First-principles data

CH3-functionalized a-SiO2 with 4.1 Si-CH3 sites per nm², C atom (bonded to 3 H and O; C-O 1.42 Å; one of 2 alike) of intact adsorbed Hf(OMe)4, adsorption density 0.69 nm⁻² | PBEsol ΔSCF on r²SCAN+rVV10 geometries (remark: its lab check passed, but had no case like this; one small patch, and a learned potential made the glass) | C 1s core-electron binding energy (CEBE) from the adsorbate-free substrate's vacuum level on a scale anchored to one measured line 290.62 eV